{"formula": "a-SiO2 with a free-OH surface coverage of 1.4 groups/nm²", "case": "etch step (*O)2Si(OH)2 + H2O(g) + H2O(g) → (*O)Si(OH)3 + *OH + H2O(g) (H2O breaking the Si-O back bond, with a second H2O as the proton's relay; once the site has reacted with 1 H2O), reacting Si initially has O nearest neighbors at 1.61, 1.62, 1.63 and 1.63 Å and loses its bond to the one at 1.63 Å, 1.45 nm² cell", "xc": "HSE06-D3(BJ)//r2SCAN+rVV10", "remark": "not checked against measurements; one patch of a glass that a learned potential made; one site of one small amorphous model; the surface is metastable, as it has a lower form", "co-adsorption energy of both molecules before reaction (negative if bound) [eV]": -1.29, "reaction energy (from the separated reactants to the separated products) [eV]": -0.16, "reaction energy (from the separated reactants to the separated products, at the best site found) [eV]": -0.42, "reaction energy (from the separated reactants to the adsorbed products, before desorption) [eV]": -0.61}
{"formula": "fluorinated wurtzite ZnO(0001), with 5.6 bridging F per nm²", "case": "etch step *ZnF2 + *O + HF(g) + HF(g) → *ZnF2-F + *O-H + HF(g), where F is shared with Zn and Zn (HF splitting its H-F bond over ZnF2 and O, with a second HF as the proton's relay), 1.08 nm² cell", "xc": "rev-vdW-DF2//r2SCAN+rVV10", "remark": "not checked against measurements; the polar slab has an unscreened field", "co-adsorption energy of both molecules before reaction (negative if bound) [eV]": -1.69, "reaction energy (from the separated reactants to the separated products, at the best site found) [eV]": -0.68}
{"formula": "zinc-blende ZnS(110) with one H2S per top Zn, two thirds intact and one third split into SH and H", "case": "etch step *Zn + *SH + HF(g) + HF(g) → *Zn-F + HF(g) + H2S(g) (HF turning SH into H2S, with a second HF as the proton's relay), surface area of 1.22 nm² per cell", "xc": "RPBE//r2SCAN+rVV10", "remark": "not checked against measurements; the reference surface relaxed to a lower form", "co-adsorption energy of both molecules before reaction (negative if bound) [eV]": -0.44, "reaction energy (from the separated reactants to the separated products, at the best site found) [eV]": -0.04}
{"formula": "AlN(10-10) surface with one OH on every surface Al atom and one H on every surface N atom", "case": "etch step *Al + *NH + HF(g) + HF(g) → *Al-F + *NH-H + HF(g) (HF splitting its H-F bond over Al and NH, with a second HF as the proton's relay), simulation cell of 0.93 nm²", "xc": "HSE06-D3(BJ)//r2SCAN+rVV10", "remark": "not checked against measurements; the surface is metastable, as it has a lower form", "co-adsorption energy of both molecules before reaction (negative if bound) [eV]": -1.46}